Calculated properties

When ZrTiNb2B8 (Cmmm) is calculated with PET-OMat-S (machine-learned potential), the arithmetic mean of the Voigt and Reuss shear moduli is 216.0 GPa, the Young's modulus E in the Hill approximation is 500.8 GPa, the highest zone-center phonon frequency of the computed cell is 837.2 cm-1, the excess enthalpy over a mechanical mixture of P6/mmm ZrNb3B8 and P6/mmm ZrTi3B8 is -10.14 meV atom⁻¹, the Poisson's ratio (Voigt–Reuss–Hill average) is 0.159 and the speed of sound (longitudinal, polycrystalline) is 9.376 km/s.
We ran r²SCAN on a neutral Al vacancy (next to 8 Al and 4 Ti) in TiTaAl6 (P4/mmm) (32-atom cell) and found that its density of electronic states g(E) within roughly 0.4 eV on either side of the Fermi level is 0.391 states/eV per atom.